First-principles data

1. 3R-niobium disulphide: PBE+D3(BJ) cell parameter a 3.298 angstrom, unit-cell parameter c 17.62 angstrom, ρ 4.714 g/cc, ⟨d_NN⟩ 2.464 angstrom, average layer spacing d_avg 5.873 angstrom [lab value: a = 3.3, c = 17.92 Å (3R), density = 4.4 g/cm³ (rhombohedral, 298 K)]
2. Pb₂CGe in P6₃mc: PBE cell parameter a 4.111 angstrom, unit-cell parameter c 14.19 angstrom, ρ 7.982 g/cc, ⟨d_NN⟩ 2.462 angstrom, minimum distance between any two atoms 2.342 angstrom